## β-Si3N4(0001) with 6.0 OH and 6.0 NH per nm², reaction O-H* + Hf(OiPr)4 → O-Hf(OiPr)3* + iPrOH (Hf(OiPr)4 = tetraisopropoxohafnium), 1.50 nm² cell
rev-vdW-DF2//r2SCAN+rVV10 results
remark: r2SCAN+rVV10 missed its lab check on barriers; the slab has a lower form
activation barrier from the adsorbed state: 0.38 eV
energy of the transition state with respect to the separated reactants: -1.03 eV

## bare TiSi2(001) in the C54 phase, reaction C2H3O2* → C2H3O* + O* at a full inhibitor layer of acetic acid (bound by AcOH → C2H3O2* + H*; 3.2 per nm²), cell footprint 1.57 nm²
transition-state theory on r2SCAN+rVV10 results
remark: this method missed its lab check on layers' densities and losses; no saddle was found; the slab has a lower form
lg(rf / s⁻¹) per site, reverse reaction excluded, T = 250 °C: 11.7

## Al on Ta's site in amorphous Cu50Ta50, mean over sites
RPBE on r2SCAN geometries results
remark: not checked against measurements; a learned potential made the glass; only 2 sites gave a value
substitutional formation energy referenced to bulk Al and bulk Ta: -0.43 eV

## Al(CH3)BrCl on Al-terminated Al3Ta(110)
rev-vdW-DF2 results
C–H bond length in the adsorbate: 1.10 angstrom
Al–Cl bond length in the adsorbate: 2.39 angstrom

## an O vacancy near the interface of Al2O3 on 4H-SiC(0001), 0.8 Å into the amorphous Al2O3 from interface 1, the Si face, (0001), of 4H-SiC against Al2O3, at a site bonded to 1 Al + 1 Si, Fermi level at the VBM of 4H-SiC, against O2 molecules
r2SCAN results
remark: one site in one model; not checked against measurements
ΔEf, charge state +1: 5.09 eV

## bare (100) face of TiN, C atom (in C3H7Cl2Si; bonded to 2 H, C and Si) of reacted Si(nPr)Cl3 (split into C3H7Cl2Si (on Ti) and Cl (on Ti)), surface coverage 0.86 nm⁻²
r2SCAN ΔSCF on r2SCAN+rVV10 geometries results
remark: not checked against measurements; other products may be lower
initial-state part of the C 1s shift (relative to C bonded to 2 H, C and Si in gaseous Si(nPr)Cl3, after adding the adsorbate-free surface's work function): -1.65 eV

## cubic IrAl (space group Pm-3m, cubic), F bound to the Al vacancy, F coordination: 8 Ir + 6 Al, vacancy E_f included, F ref.: HF with H2 evolved, Al ref.: pure element
r2SCAN+rVV10 on rescaled r2SCAN geometries results
remark: not checked against measurements; the real crystal is probably full of vacancies, unlike this ideal one
solution energy without ZPE correction: 4.23 eV
solution energy E_sol with r²SCAN ZPE: 4.16 eV

## Cu at the Σ3 (111)[1-10] symmetric tilt grain boundary in bcc Mo, 1.45 solute atoms per nm²
PBEsol results
remark: the same calculation in r2SCAN missed its lab check
segregation energy at the most favorable segregation site, referenced to the lowest-energy bulk Mo site (negative means segregation is favorable): -0.98 eV